Calculated properties

As$_2$Mg$_4$NaP [P4/mmm] by MACE-MPA-0 (machine-learned potential) -> lowest Γ-point phonon frequency excluding acoustic modes (imaginary reported as negative) -36.78 cm^-1
H$_6$NiRb$_3$ [Fm$\bar{3}$m] by PET-OMat-S (machine-learned potential) -> lowest Γ-point phonon frequency excluding acoustic modes (imaginary reported as negative) 72.00 cm^-1
Ga$_2$La [P6/mmm] by HISS -> lowest Γ-point phonon frequency excluding acoustic modes (imaginary reported as negative) 72.84 cm^-1
dipotassium tellurate [I4/mmm] by r²SCAN -> lowest Γ-point phonon frequency excluding acoustic modes (imaginary reported as negative) 138.5 cm^-1
beta-indium monoselenide [P6$_3$/mmc], -2% uniaxial strain along [0001] by r2SCAN+D3(BJ) -> lowest Γ-point phonon frequency excluding acoustic modes (imaginary reported as negative) 19.78 cm^-1
BaHgSi [P6$_3$/mmc] by MACE-MPA-0 (machine-learned potential) -> lowest Γ-point phonon frequency excluding acoustic modes (imaginary reported as negative) 53.46 cm^-1
AgNb$_4$ [Fmmm] by MACE-MPA-0 (machine-learned potential) -> lowest Γ-point phonon frequency excluding acoustic modes (imaginary reported as negative) 58.64 cm^-1
NiPd3 [Cmmm] by PBEsol -> lowest Γ-point phonon frequency excluding acoustic modes (imaginary reported as negative) 80.02 cm^-1
CaScSn$_6$ [P4/mmm] by PET-OMat-S (machine-learned potential) -> lowest Γ-point phonon frequency excluding acoustic modes (imaginary reported as negative) 49.15 cm^-1
BaGe$_3$Ni [I4mm] by SevenNet-l3i5 (machine-learned potential) -> lowest Γ-point phonon frequency excluding acoustic modes (imaginary reported as negative) 86.13 cm^-1
C$_7$H$_4$I$_2$O [P2$_1$] by rVV10 -> lowest Γ-point phonon frequency excluding acoustic modes (imaginary reported as negative) 13.65 cm^-1
O$_2$SnV [R$\bar{3}$m] by MACE-MPA-0 (machine-learned potential) -> lowest Γ-point phonon frequency excluding acoustic modes (imaginary reported as negative) 57.31 cm^-1
PdTaF6 [Fm-3m] by SOGGA -> lowest Γ-point phonon frequency excluding acoustic modes (imaginary reported as negative) -30.46 cm^-1
ordered Mg$_{0.5}$Hg$_{0.5}$S [P3m1] by LDA -> lowest Γ-point phonon frequency excluding acoustic modes (imaginary reported as negative) 38.88 cm^-1
K2LiBi [Cmcm] by optPBE-vdW -> lowest Γ-point phonon frequency excluding acoustic modes (imaginary reported as negative) 46.72 cm^-1
Mo$_4$Nb$_3$W [P4/mmm] by PBEsol -> lowest Γ-point phonon frequency excluding acoustic modes (imaginary reported as negative) 64.39 cm^-1
Br$_5$Ga$_2$IK$_2$ [P1] by PBEsol -> lowest Γ-point phonon frequency excluding acoustic modes (imaginary reported as negative) 27.31 cm^-1
PdSiV [Pnma] by r²SCAN (remark: doubtful) -> lowest Γ-point phonon frequency excluding acoustic modes (imaginary reported as negative) 41.39 cm^-1
Al$_2$As$_3$Na$_2$ [P2$_1$/c], -1.2% biaxial strain in the (010) plane by PBEsol -> lowest Γ-point phonon frequency excluding acoustic modes (imaginary reported as negative) 33.12 cm^-1
C$_3$H$_9$ISn [P2$_1$/m] by r2SCAN+D3(BJ) -> lowest Γ-point phonon frequency excluding acoustic modes (imaginary reported as negative) 25.48 cm^-1
LaO$_6$Pb$_2$Ta [R$\bar{3}$] by MACE-MPA-0 (machine-learned potential) -> lowest Γ-point phonon frequency excluding acoustic modes (imaginary reported as negative) 31.32 cm^-1
Au4In3Sn3Sb2 [R3m] by PET-OMAD-S (machine-learned potential) -> lowest Γ-point phonon frequency excluding acoustic modes (imaginary reported as negative) 12.49 cm^-1
BeCd$_4$Te$_5$ [I$\bar{4}$] by r²SCAN -> lowest Γ-point phonon frequency excluding acoustic modes (imaginary reported as negative) 45.41 cm^-1
TaZn3 [P-6m2] by HSE06 -> lowest Γ-point phonon frequency excluding acoustic modes (imaginary reported as negative) 74.99 cm^-1
SrCaP4 [C2] by HSE06 -> lowest Γ-point phonon frequency excluding acoustic modes (imaginary reported as negative) 59.90 cm^-1
As$_4$GeIn$_2$Zn [I$\bar{4}$2m] by PBEsol -> lowest Γ-point phonon frequency excluding acoustic modes (imaginary reported as negative) 55.75 cm^-1
HfLi$_4$S$_4$ [I$\bar{4}$2m] by WC -> lowest Γ-point phonon frequency excluding acoustic modes (imaginary reported as negative) 112.8 cm^-1
rubidium dichloroiodide [P6$_3$/mmc] by SOGGA11 -> lowest Γ-point phonon frequency excluding acoustic modes (imaginary reported as negative) 11.07 cm^-1
FeNi8Au2 [C2/m] by EAM (force field) -> lowest Γ-point phonon frequency excluding acoustic modes (imaginary reported as negative) 82.00 cm^-1
C9H3Br2NO2S [C2/c] by rVV10 -> lowest Γ-point phonon frequency excluding acoustic modes (imaginary reported as negative) 28.20 cm^-1
Cu2HgSiSSe3 [Cm] by PET-OMat-S (machine-learned potential) -> lowest Γ-point phonon frequency excluding acoustic modes (imaginary reported as negative) 28.68 cm^-1
Co$_2$Ni$_2$Pd$_3$ [R3m] by EAM (force field) -> lowest Γ-point phonon frequency excluding acoustic modes (imaginary reported as negative) 47.77 cm^-1